HSE06 on r2SCAN geometries run on InGaZnO4 (R3m) with B on 11.1% of the Ga sites (1.4×10²¹ cm⁻³), crystal with Ga and Zn in separate layers, periodic array of neutral dopants, at the undoped r2SCAN lattice, site symmetry m, no spin-orbit coupling (remark: not checked against measurements; another form is close in energy, and other methods may prefer it; the valence band edge is ill-defined) finished: calculated mean height above the valence band edge of the impurity band in the forbidden gap = 0.20 eV, calculated lowest energy of the dopant-induced band in the gap, referenced to the top of the valence band = 0.05 eV, calculated E_max(in-gap impurity band) − E_v = 0.33 eV, occupied fraction of the impurity-derived gap states = 100 %, in-gap IB weight on B = 0.0 %, weight of the in-gap impurity band on the neighbors of B = 40 %